First-principles data

Task: estimate the scalar-relativistic ωB97M-V result for an isolated system of one neutral oxygen atom and one neutral platinum atom (lowest electronic state found, head-on collision, vs. center-of-mass energy) (remark: not checked against measurements; lacks spin-orbit coupling, which matters here).
Answer: distance of closest approach (at 1 eV) 1.382 Å, distance of closest approach (at 3 eV) 1.339 Å, distance of closest approach (at 10 eV) 1.239 Å, distance of closest approach (at 30 eV) 1.092 Å and distance of closest approach (at 100 eV) 0.884 Å

Q: What does scalar-relativistic LDA give for an isolated system of one neutral oxygen atom and one neutral bismuth atom (lowest electronic state found, head-on collision, vs. center-of-mass energy) (remark: not checked against measurements)?
A: The distance of closest approach (at 300 eV) is 0.727 Å, the distance of closest approach (at 1000 eV) is 0.509 Å and the distance of closest approach (at 3000 eV) is 0.3426 Å.

Q: What does scalar-relativistic r²SCAN give for an isolated pair of neutral Br and La atoms (lowest electronic state found, head-on collision, by centre-of-mass energy) (remark: not checked against measurements; r2SCAN's free La atom has a configuration that isn't the lowest in CCSD(T))?
A: The distance of closest approach (at 1 eV) is 1.998 Å, the distance of closest approach (at 3 eV) is 1.927 Å, the distance of closest approach (at 10 eV) is 1.766 Å, the distance of closest approach (at 30 eV) is 1.536 Å and the distance of closest approach (at 100 eV) is 1.229 Å.

Task: estimate the scalar-relativistic ωB97M-V result for an isolated pair of neutral Li and Re atoms (lowest electronic state found, head-on collision, by centre-of-mass energy) (remark: not checked against measurements; lacks spin-orbit coupling, which matters here).
Answer: distance of closest approach (at 1 eV) 1.849 Å, distance of closest approach (at 3 eV) 1.615 Å, distance of closest approach (at 10 eV) 1.249 Å, distance of closest approach (at 30 eV) 0.993 Å and distance of closest approach (at 100 eV) 0.742 Å

Q: What does scalar-relativistic MP2 give for an isolated system of one neutral potassium atom and one neutral technetium atom (lowest electronic state found, head-on collision, vs. center-of-mass energy) (remark: not checked against measurements)?
A: The distance of closest approach (at 3000 eV) is 0.3885 Å.

Task: estimate the scalar-relativistic PBE0 result for an isolated system of one neutral beryllium atom and one neutral palladium atom (lowest electronic state found, head-on collision, vs. center-of-mass energy) (remark: not checked against measurements).
Answer: distance of closest approach (at 1 eV) 1.419 Å, distance of closest approach (at 3 eV) 1.337 Å, distance of closest approach (at 10 eV) 1.179 Å, distance of closest approach (at 30 eV) 0.989 Å, distance of closest approach (at 100 eV) 0.762 Å and distance of closest approach (at 300 eV) 0.549 Å

Task: estimate the scalar-relativistic PBE0 result for an isolated system of one neutral yttrium atom and one neutral rhodium atom (lowest electronic state found, head-on collision, vs. center-of-mass energy) (remark: not checked against measurements).
Answer: distance of closest approach (at 1000 eV) 0.670 Å and distance of closest approach (at 3000 eV) 0.4749 Å

Task: estimate the scalar-relativistic PBE0 result for an isolated pair of neutral Al and W atoms (lowest electronic state found, head-on collision, by centre-of-mass energy) (remark: not checked against measurements; lacks spin-orbit coupling, which matters here).
Answer: distance of closest approach (at 1 eV) 1.932 Å, distance of closest approach (at 3 eV) 1.808 Å, distance of closest approach (at 10 eV) 1.570 Å, distance of closest approach (at 30 eV) 1.308 Å and distance of closest approach (at 100 eV) 1.032 Å

Q: What does scalar-relativistic LDA give for an isolated pair of neutral Ca and Lu atoms (lowest electronic state found, head-on collision, by centre-of-mass energy) (remark: not checked against measurements)?
A: The distance of closest approach (at 1 eV) is 2.224 Å, the distance of closest approach (at 3 eV) is 1.963 Å, the distance of closest approach (at 10 eV) is 1.647 Å, the distance of closest approach (at 30 eV) is 1.365 Å, the distance of closest approach (at 100 eV) is 1.069 Å and the distance of closest approach (at 300 eV) is 0.831 Å.

Task: estimate the scalar-relativistic ωB97M-V result for an isolated system of one neutral sulfur atom and one neutral zirconium atom (lowest electronic state found, head-on collision, vs. center-of-mass energy) (remark: not checked against measurements).
Answer: distance of closest approach (at 1000 eV) 0.532 Å and distance of closest approach (at 3000 eV) 0.3604 Å

Q: What does scalar-relativistic MP2 give for an isolated pair of neutral N and Ga atoms (lowest electronic state found, head-on collision, by centre-of-mass energy) (remark: not checked against measurements)?
A: The distance of closest approach (at 1000 eV) is 0.3796 Å and the distance of closest approach (at 3000 eV) is 0.2354 Å.

Task: estimate the scalar-relativistic r²SCAN result for an isolated system of one neutral barium atom and one neutral osmium atom (lowest electronic state found, head-on collision, vs. center-of-mass energy) (remark: not checked against measurements; lacks spin-orbit coupling, which matters here).
Answer: distance of closest approach (at 1 eV) 1.884 Å, distance of closest approach (at 3 eV) 1.818 Å, distance of closest approach (at 10 eV) 1.676 Å, distance of closest approach (at 30 eV) 1.491 Å and distance of closest approach (at 100 eV) 1.249 Å

Q: What does scalar-relativistic PBE0 give for an isolated pair of neutral Al and Sb atoms (lowest electronic state found, head-on collision, by centre-of-mass energy) (remark: not checked against measurements)?
A: The distance of closest approach (at 1 eV) is 1.936 Å, the distance of closest approach (at 3 eV) is 1.809 Å, the distance of closest approach (at 10 eV) is 1.586 Å, the distance of closest approach (at 30 eV) is 1.319 Å, the distance of closest approach (at 100 eV) is 1.020 Å and the distance of closest approach (at 300 eV) is 0.786 Å.

Q: What does scalar-relativistic r²SCAN give for an isolated system of one neutral tellurium atom and one neutral lanthanum atom (lowest electronic state found, head-on collision, vs. center-of-mass energy) (remark: not checked against measurements; r2SCAN's free La atom has a configuration that isn't the lowest in CCSD(T))?
A: The distance of closest approach (at 1 eV) is 2.124 Å, the distance of closest approach (at 3 eV) is 2.056 Å, the distance of closest approach (at 10 eV) is 1.895 Å, the distance of closest approach (at 30 eV) is 1.650 Å and the distance of closest approach (at 100 eV) is 1.320 Å.

Task: estimate the scalar-relativistic LDA result for an isolated system of one neutral lutetium atom and one neutral hafnium atom (lowest electronic state found, head-on collision, vs. center-of-mass energy) (remark: not checked against measurements).
Answer: distance of closest approach (at 300 eV) 0.965 Å, distance of closest approach (at 1000 eV) 0.745 Å and distance of closest approach (at 3000 eV) 0.568 Å

Q: What does scalar-relativistic CCSD(T) give for an isolated system of one neutral argon atom and one neutral mercury atom (lowest electronic state found, head-on collision, vs. center-of-mass energy) (remark: not checked against measurements)?
A: The distance of closest approach (at 1 eV) is 2.495 Å, the distance of closest approach (at 3 eV) is 2.141 Å, the distance of closest approach (at 10 eV) is 1.761 Å, the distance of closest approach (at 30 eV) is 1.442 Å, the distance of closest approach (at 100 eV) is 1.121 Å and the distance of closest approach (at 300 eV) is 0.864 Å.

Q: What does scalar-relativistic r²SCAN give for an isolated system of one neutral rubidium atom and one neutral molybdenum atom (lowest electronic state found, head-on collision, vs. center-of-mass energy) (remark: not checked against measurements)?
A: The distance of closest approach (at 1000 eV) is 0.646 Å and the distance of closest approach (at 3000 eV) is 0.4632 Å.

Task: estimate the scalar-relativistic r²SCAN result for an isolated system of one neutral bromine atom and one neutral tin atom (lowest electronic state found, head-on collision, vs. center-of-mass energy) (remark: not checked against measurements).
Answer: distance of closest approach (at 1 eV) 1.913 Å, distance of closest approach (at 3 eV) 1.840 Å, distance of closest approach (at 10 eV) 1.677 Å, distance of closest approach (at 30 eV) 1.455 Å, distance of closest approach (at 100 eV) 1.165 Å and distance of closest approach (at 300 eV) 0.917 Å

Q: What does scalar-relativistic PBE0 give for an isolated system of one neutral cesium atom and one neutral hafnium atom (lowest electronic state found, head-on collision, vs. center-of-mass energy) (remark: not checked against measurements; lacks spin-orbit coupling, which matters here)?
A: The distance of closest approach (at 1 eV) is 2.464 Å, the distance of closest approach (at 3 eV) is 2.217 Å, the distance of closest approach (at 10 eV) is 1.908 Å, the distance of closest approach (at 30 eV) is 1.613 Å and the distance of closest approach (at 100 eV) is 1.287 Å.

Q: What does scalar-relativistic MP2 give for an isolated pair of neutral Ne and Bi atoms (lowest electronic state found, head-on collision, by centre-of-mass energy) (remark: not checked against measurements)?
A: The distance of closest approach (at 300 eV) is 0.777 Å, the distance of closest approach (at 1000 eV) is 0.543 Å and the distance of closest approach (at 3000 eV) is 0.371 Å.

Task: estimate the scalar-relativistic LDA result for an isolated system of one neutral rhenium atom and one neutral bismuth atom (lowest electronic state found, head-on collision, vs. center-of-mass energy) (remark: not checked against measurements).
Answer: distance of closest approach (at 300 eV) 1.042 Å, distance of closest approach (at 1000 eV) 0.791 Å and distance of closest approach (at 3000 eV) 0.596 Å

Task: estimate the scalar-relativistic ωB97M-V result for an isolated pair of neutral Sc and Hf atoms (lowest electronic state found, head-on collision, by centre-of-mass energy) (remark: not checked against measurements; lacks spin-orbit coupling, which matters here).
Answer: distance of closest approach (at 1 eV) 1.923 Å, distance of closest approach (at 3 eV) 1.782 Å, distance of closest approach (at 10 eV) 1.574 Å, distance of closest approach (at 30 eV) 1.342 Å and distance of closest approach (at 100 eV) 1.068 Å

Task: estimate the scalar-relativistic ωB97M-V result for an isolated system of one neutral krypton atom and one neutral lanthanum atom (lowest electronic state found, head-on collision, vs. center-of-mass energy) (remark: not checked against measurements).
Answer: distance of closest approach (at 1000 eV) 0.695 Å and distance of closest approach (at 3000 eV) 0.4907 Å

Q: What does scalar-relativistic r²SCAN give for an isolated system of one neutral chromium atom and one neutral tantalum atom (lowest electronic state found, head-on collision, vs. center-of-mass energy) (remark: not checked against measurements; lacks spin-orbit coupling, which matters here)?
A: The distance of closest approach (at 1 eV) is 1.625 Å, the distance of closest approach (at 3 eV) is 1.545 Å, the distance of closest approach (at 10 eV) is 1.406 Å, the distance of closest approach (at 30 eV) is 1.243 Å and the distance of closest approach (at 100 eV) is 1.032 Å.

Task: estimate the scalar-relativistic PBE0 result for an isolated system of one neutral rhodium atom and one neutral lead atom (lowest electronic state found, head-on collision, vs. center-of-mass energy) (remark: not checked against measurements).
Answer: distance of closest approach (at 1000 eV) 0.754 Å and distance of closest approach (at 3000 eV) 0.554 Å

Q: What does scalar-relativistic ωB97M-V give for an isolated system of one neutral lithium atom and one neutral technetium atom (lowest electronic state found, head-on collision, vs. center-of-mass energy) (remark: not checked against measurements)?
A: The distance of closest approach (at 1 eV) is 1.726 Å, the distance of closest approach (at 3 eV) is 1.483 Å, the distance of closest approach (at 10 eV) is 1.184 Å, the distance of closest approach (at 30 eV) is 0.955 Å, the distance of closest approach (at 100 eV) is 0.705 Å and the distance of closest approach (at 300 eV) is 0.4993 Å.

Q: What does scalar-relativistic ωB97M-V give for an isolated system of one neutral rhodium atom and one neutral cesium atom (lowest electronic state found, head-on collision, vs. center-of-mass energy) (remark: not checked against measurements)?
A: The distance of closest approach (at 1 eV) is 1.912 Å, the distance of closest approach (at 3 eV) is 1.832 Å, the distance of closest approach (at 10 eV) is 1.671 Å, the distance of closest approach (at 30 eV) is 1.470 Å, the distance of closest approach (at 100 eV) is 1.217 Å and the distance of closest approach (at 300 eV) is 0.981 Å.

Task: estimate the scalar-relativistic CCSD(T) result for an isolated system of one neutral nickel atom and one neutral bismuth atom (lowest electronic state found, head-on collision, vs. center-of-mass energy) (remark: not checked against measurements; lacks spin-orbit coupling, which matters here; less sure, as one determinant describes the pair poorly).
Answer: distance of closest approach (at 1 eV) 1.925 Å and distance of closest approach (at 3 eV) 1.811 Å

Q: What does scalar-relativistic MP2 give for an isolated system of one neutral argon atom and one neutral iodine atom (lowest electronic state found, head-on collision, vs. center-of-mass energy) (remark: not checked against measurements)?
A: The distance of closest approach (at 1 eV) is 2.500 Å, the distance of closest approach (at 3 eV) is 2.188 Å, the distance of closest approach (at 10 eV) is 1.825 Å, the distance of closest approach (at 30 eV) is 1.490 Å, the distance of closest approach (at 100 eV) is 1.162 Å and the distance of closest approach (at 300 eV) is 0.863 Å.

Q: What does scalar-relativistic LDA give for an isolated system of one neutral zinc atom and one neutral cesium atom (lowest electronic state found, head-on collision, vs. center-of-mass energy) (remark: not checked against measurements)?
A: The distance of closest approach (at 1000 eV) is 0.649 Å and the distance of closest approach (at 3000 eV) is 0.462 Å.

Task: estimate the scalar-relativistic ωB97M-V result for an isolated system of one neutral sodium atom and one neutral thallium atom (lowest electronic state found, head-on collision, vs. center-of-mass energy) (remark: not checked against measurements; lacks spin-orbit coupling, which matters here).
Answer: distance of closest approach (at 1 eV) 2.219 Å, distance of closest approach (at 3 eV) 1.961 Å, distance of closest approach (at 10 eV) 1.619 Å, distance of closest approach (at 30 eV) 1.326 Å and distance of closest approach (at 100 eV) 1.039 Å

Task: estimate the scalar-relativistic CCSD(T) result for an isolated system of one neutral cobalt atom and one neutral rubidium atom (lowest electronic state found, head-on collision, vs. center-of-mass energy) (remark: not checked against measurements).
Answer: distance of closest approach (at 1 eV) 2.046 Å, distance of closest approach (at 3 eV) 1.808 Å, distance of closest approach (at 10 eV) 1.515 Å, distance of closest approach (at 30 eV) 1.269 Å, distance of closest approach (at 100 eV) 1.011 Å and distance of closest approach (at 300 eV) 0.800 Å